Q: What does DFT-r2SCAN give for Ga2SbBi (space group I-42d) (remark: without LO-TO splitting)?
A: The top zone-centre optical mode is 213 cm^-1.

Task: estimate the DFT-r2SCAN result for Cu2AgAu (space group P2/m) (remark: without LO-TO splitting).
Answer: top zone-centre optical mode 214 cm^-1

Q: What does PET-MAD-S 1.6 (machine-learned potential) give for hexagonal vanadium disilicide (remark: without LO-TO splitting)?
A: The top zone-centre optical mode is 436 cm^-1.

Q: What does DFT-HSE06 give for BaAsF (space group Cmcm) ((001) biaxial strain, ε = -1%) (remark: without LO-TO splitting)?
A: The top zone-centre optical mode is 250 cm^-1.